Computed values

With optB88-vdW//rev-vdW-DF2, we obtain for the CH$_{3}$CH$_{2}$O adsorbate on Ru(0001) precovered with ethylcyclopentadienyl at an areal density of 1.9 nm⁻² (1.59 nm² surface supercell) (remark: the same calculation in rev-vdW-DF2 missed its lab check on clean surfaces; the clean surface's cell may differ in width) a ΔE$_{ads}$ relative to the clean surface (positive = weaker adsorption) of 0.09 eV.